DFT results

trigonal Bi₄SrTe₇ (P3̄m1) by optB86b-vdW -> mass density 7.15 g cm⁻³, energy relative to competing phases 20 meV/atom
orthorhombic Al₅Ge (Cmmm), carbon interstitial (Cᵢ) by DFT-r2SCAN -> binding energy of a single interstitial C atom -1.15 eV, volume occupied by a single inserted C atom 6.4 Å^3, Δμ_tot of the cell upon incorporation of a single C atom 0.00 μB